Crystal	Method	Remark	Result
InOCl/ZrNI bilayer	r2SCAN+rVV10	unreliable, as it has next to no gap	adhesion energy 10.8 meV/Å^2; interlayer distance 3.50 Å
SnS2/ZrNBr bilayer	r2SCAN+rVV10	-	adhesion energy 12.8 meV/Å^2; interlayer distance 3.45 Å; interface dipole energy 0.0399 eV